Calculated properties

r2SCAN meta-GGA predicts that the (0001) surface of SrPdP (P63/mmc) (ending in half a plane of Sr over PdP) has a surface energy σ of 1.2 J m⁻².
r2SCAN meta-GGA gives the (310) face of Sr2Cu2S3 (#12) (top layer Cu, then Sr) a surface energy σ of 0.3 J m⁻².